{"formula": "tetragonal Mo5Ta7", "sg": "P4/mmm", "xc": "DFT (r2SCAN)", "crystal density [g/cm3]": 14.34, "energy relative to competing phases [meV atom⁻¹]": 4, "atomization energy per atom [eV/atom]": 7.16, "DOS at the Fermi level [per eV per atom]": 0.85}
{"formula": "Ag2ZnIn2S5", "sg": "Cm", "xc": "DFT (r2SCAN)", "cell volume per atom [Å³ per atom]": 23.5}
{"formula": "hexagonal silver(I) iodide (AgI)", "sg": "P6_3mc", "xc": "an optimally tuned hybrid with spin-orbit coupling", "computed E_gap [eV]": 3.09, "experimental value": "AgI (wurtzite, P63mc): band gap = 2.8 eV (300 K)"}
{"formula": "cubic Pb3Sc", "sg": "Pm-3m", "xc": "DFT (r2SCAN)", "crystal density [g/cm3]": 10.12, "energy relative to competing phases [meV atom⁻¹]": 97, "atomization energy per atom [eV/atom]": 3.28, "DOS at the Fermi level [per eV per atom]": 0.71}
{"formula": "YCu2Sb2", "sg": "P4/nmm", "case": "(104) surface", "xc": "r2SCAN+rVV10", "surface energy γ [J/m2]": 0.54}
{"formula": "trigonal SnTi2O6", "sg": "P-31m", "xc": "r2SCANh", "computed E_gap [eV]": 3.29}
{"formula": "cubic Hf3ScN4", "sg": "Pm-3m", "case": "element: Sc", "xc": "r2SCAN, harmonic", "square root of the one-axis MSD of scandium atoms at 298 K calculated with the r²SCAN functional [Å]": 0.054}
{"formula": "tetragonal PrGeSi", "sg": "I4_1md", "xc": "DFT (r2SCAN)", "spectral width of the hyperbolic region [eV]": 0.00, "CIE 1976 a,b chroma": 6, "L* value": 83, "a* (redness/greenness)": 0.00, "yellowness (b*)": 6, "minimum plasma energy over polarizations [eV]": 5.24}
{"formula": "NaInO2", "sg": "R-3m", "xc": "perturbation theory (r2SCAN)", "high-frequency dielectric constant used as input to AMSET": 3.6}
{"formula": "orthorhombic TiY2O5", "xc": "DFT (r2SCAN)", "lattice thermal conductivity along the most conductive direction at room temperature (r2SCAN) [W/m-K]": 10.68}
{"formula": "hexagonal Hg2Yb", "sg": "P6/mmm", "xc": "OFR2", "crystal density [g/cm3]": 13.47, "DOS at the Fermi level [per eV per atom]": 0.78}
{"formula": "orthorhombic Pd6Si", "sg": "Cmcm", "xc": "DFT (r2SCAN)", "spectral width of the hyperbolic region [eV]": 0.00, "CIE 1976 a,b chroma": 4, "L* value": 81, "a* (redness/greenness)": 3, "yellowness (b*)": 3, "minimum plasma energy over polarizations [eV]": 3.11}